Simulation summary

With r2SCAN, we obtain for HfRuRhSn [I-4m2] an electronic DOS at the Fermi energy of 0.26 per eV per atom.
Calculations on Ba6RhO2 [C2/m] with r2SCAN+rVV10 yield an electronic DOS at the Fermi energy of 0.43 per eV per atom.
Calculations on AgCaSr [I4mm, tetragonal] with r2SCAN yield an electronic DOS at the Fermi energy of 0.67 per eV per atom.
Calculations on BaScPd [P4/nmm] with r2SCAN yield an electronic DOS at the Fermi energy of 0.68 per eV per atom.
Calculations on Ba3SrMg2 [P4/mmm] with r2SCAN yield an electronic DOS at the Fermi energy of 0.85 per eV per atom.
With r2SCAN+rVV10, we obtain for CuSr2 [Pnma, orthorhombic] an electronic DOS at the Fermi energy of 0.56 per eV per atom.
With r2SCAN, we obtain for ZrTi2Cu [Immm] an electronic DOS at the Fermi energy of 0.92 per eV per atom.
With r2SCAN, we obtain for ZnPtFeTi [F-43m, cubic] an electronic DOS at the Fermi energy of 0.32 per eV per atom.
With r2SCAN, we obtain for SrCa2Ag [P4/mmm] an electronic DOS at the Fermi energy of 0.49 per eV per atom.
Calculations on SnCa4P [P4/mmm, tetragonal] with r2SCAN yield an electronic DOS at the Fermi energy of 0.19 per eV per atom.
Calculations on Ba4PN [P2/m, monoclinic] with r2SCAN+rVV10 yield an electronic DOS at the Fermi energy of 0.30 per eV per atom.
Calculations on U2AgTl2S6 [C2/m, monoclinic] with r2SCAN+rVV10 yield an electronic DOS at the Fermi energy of 0.12 per eV per atom.